{"compound": "L12 Ni3Ge(1 1 1) surface", "system": "6.1 Å thick", "method": "LDA", "remark": "doubtful: it includes the strain energy of another functional's geometry", "surface energy [J m⁻²]": 2.08}
{"compound": "TaCrGaC", "space_group": "#164", "system": "point defect Ge(C) (next to 6 Cr), 1/8 substitution", "method": "HISS", "spin polarization near E_F [%]": 11.13, "M_tot per cell [Bohr magnetons]": 24.15, "maximum spin magnetic moment on a single atom [Bohr magnetons]": 3.099}
{"compound": "Ba2IrNiZn6(11-20) surface", "space_group": "#166", "system": "13.2 Å thick", "method": "r²SCAN+rVV10", "electronic density of states near the Fermi level (within about 0.2 eV) [states/eV per atom]": 0.401}
{"compound": "Pb2Cd2SSe3", "space_group": "#1", "system": "neutral point defect O(i), 32-atom simulation cell", "method": "HSE06", "computed largest gap near E_F [eV]": 1.863, "computed E_LUMO − E_HOMO [eV]": 1.863}
{"compound": "Pd7ZnAs2Te2", "space_group": "#139", "system": "point defect Al(As), 1/4 substitution", "method": "r²SCAN", "substitutional energy [eV]": 0.26}
{"compound": "HfZr3Co4", "space_group": "#47", "system": "neutral point defect V(Zr) (site 2 of 2), 32-atom simulation cell", "method": "HSEsol", "electronic density of states near the Fermi level (within about 0.4 eV) [states/eV per atom]": 0.677}
{"compound": "MgOsO4(0 1 0) surface", "space_group": "#65", "system": "6.5 Å thick", "method": "rev-vdW-DF2", "electron work function [eV]": 6.12}
{"compound": "CsPd2F5", "space_group": "#12", "system": "neutral point defect F(i), 32-atom simulation cell", "method": "PBEsol", "remark": "doubtful: it relaxed to a cell whose proportions differ from the given one's by over 8%", "electronic density of states near the Fermi level (within about 0.4 eV) [states/eV per atom]": 0.494}
{"compound": "Au5Ag", "space_group": "Amm2", "system": "neutral Au vacancy (site 2 of 5), 36-atom cell", "method": "r²SCAN", "mean radial displacement of the defect's first coordination shell (positive outward) [Å]": -0.050, "displacement d_max of the most displaced host atom [Å]": 0.067}
{"compound": "InAlSe2(11-20) surface", "space_group": "#160", "system": "5.6 Å thick", "method": "HISS", "ionization potential [eV]": 5.53}
{"compound": "FeCo3", "space_group": "R-3m", "method": "r²SCAN", "electronic density of states near the Fermi level (within about 0.2 eV) [states/eV per atom]": 0.717, "average Fermi velocity [10⁵ m/s]": 4.146, "spin polarization near E_F [%]": -64.44, "maximum spin magnetic moment on a single atom [Bohr magnetons]": 2.842}
{"compound": "Ca3LaGe2(1 1 0) surface", "space_group": "#26", "system": "8.5 Å thick", "method": "r²SCAN+D3(BJ)-ATM", "electron work function [eV]": 3.12}
{"compound": "Mg7CuO8", "space_group": "P4/mmm", "system": "neutral Mg vacancy (site 3 of 4), 32-atom cell", "method": "TM", "remark": "doubtful: a missing or small moment may come from starting with too little spin, or none", "electronic density of states near the Fermi level (within about 0.4 eV) [states/eV per atom]": 0.205}
{"compound": "YZn2Ga2(1 0 0) surface", "space_group": "#139", "system": "10.1 Å thick", "method": "HSE06", "remark": "doubtful: it includes the strain energy of another functional's geometry", "surface energy [J m⁻²]": 1.10}
{"compound": "Pd5Ag7", "space_group": "#12", "method": "optPBE-vdW", "remark": "doubtful: it includes the strain energy of another functional's geometry", "heat of formation [eV atom⁻¹]": -0.05}
{"compound": "CoNi2Pd4Sb", "space_group": "#123", "method": "r²SCAN", "a [Å]": 3.895, "unit-cell edge length c [Å]": 7.463, "crystallographic density D_x [g/cm³]": 10.62, "mean nearest-neighbour distance [Å]": 2.662, "mean separation ⟨d⟩ between nickel and its 12 closest neighbors [Å]": 2.717, "mean separation ⟨d⟩ between palladium and its 12 closest neighbors [Å]": 2.717}
{"compound": "Sr6AlGaO2", "space_group": "#225", "method": "r²SCAN", "remark": "doubtful: the cell and its end members may not have kept one structure", "Sr3GaO–Sr3AlO mixing energy (Pm-3m endmembers as reference) [meV atom⁻¹]": 0.518}
{"compound": "Sn2Se3", "space_group": "P-3m1", "method": "r²SCAN+rVV10", "remark": "doubtful: it includes the strain energy of another functional's geometry", "heat of formation [eV atom⁻¹]": -0.43}
{"compound": "ditungsten carbide", "space_group": "#162", "system": "point defect Mo(W), 1/18 substitution", "method": "WC", "remark": "doubtful: it includes the strain energy of another functional's geometry", "substitutional energy [eV]": -0.21}
{"compound": "Co4AgSe8(0 0 1) surface", "space_group": "#216", "system": "14.9 Å thick", "method": "r²SCAN", "surface energy [J m⁻²]": 0.37}
{"compound": "hafnium ditelluride", "space_group": "#186", "method": "LDA", "remark": "doubtful", "electronic density of states near the Fermi level (within about 0.4 eV) [states/eV per atom]": 0.242}
{"compound": "CaHgBr2", "space_group": "R-3m", "system": "(11-20) surface, 14.5 Å film", "method": "r²SCAN", "ionization potential [eV]": 5.24}
{"compound": "BaCo2S3", "space_group": "#63", "system": "point defect Se(S) (4-fold site), 1/12 substitution", "method": "r²SCAN", "electronic density of states near the Fermi level (within about 0.4 eV) [states/eV per atom]": 0.447, "spin polarization near E_F [%]": -61.90, "M_tot per cell [Bohr magnetons]": 23.89, "maximum spin magnetic moment on a single atom [Bohr magnetons]": 2.345}
{"compound": "FePd5", "system": "film with its surfaces parallel to the (010) planes, roughly 11 Å in thickness, outermost Pd sites occupied by Pt", "method": "WC", "net magnetization [μB/atom]": 0.79}
{"compound": "Ga3Al3PAs5", "space_group": "#1", "system": "point defect Si(As) (site 2 of 5), 1/10 substitution", "method": "r²SCAN+D3(BJ)", "remark": "doubtful: it includes the strain energy of another functional's geometry", "substitutional energy [eV]": 2.24}
{"compound": "NaAg2PS4", "space_group": "#121", "method": "HSE06", "computed VBM–CBM gap [eV]": 2.81}
{"compound": "Ag8In2Sn", "space_group": "C2/m", "system": "(110) surface, 8.1 Å film", "method": "r²SCAN", "electronic density of states near the Fermi level (within about 0.2 eV) [states/eV per atom]": 0.317}
{"compound": "Ca2Ag(10-10) surface", "space_group": "#189", "system": "14.1 Å thick", "method": "r²SCAN", "surface energy [J m⁻²]": 0.57}
{"compound": "Ti3Fe2Pd(1 1 0) surface", "space_group": "#123", "system": "10.1 Å thick", "method": "HSE06", "electron work function [eV]": 4.35}
{"compound": "Y3Ga", "space_group": "#65", "method": "r²SCAN", "electronic density of states near the Fermi level (within about 0.4 eV) [states/eV per atom]": 1.062, "Voigt–Reuss–Hill shear modulus [GPa]": 28.26, "Hill Young's modulus E_H [GPa]": 71.21, "ν_H": 0.260, "isotropic aggregate V_P [km/s]": 4.207, "shear sound speed (polycrystalline) [km/s]": 2.396}
{"compound": "Ta2WGe6", "space_group": "#21", "system": "point defect Bi(Ge) (next to 5 Ge, 2 Ta and 3 W), 1/24 substitution", "method": "LDA (VWN)", "electronic density of states near the Fermi level (within about 0.4 eV) [states/eV per atom]": 0.366}
{"compound": "KLiBr2(0 1 0) surface", "space_group": "#63", "system": "14.5 Å thick", "method": "HSE06", "ionization potential [eV]": 7.38}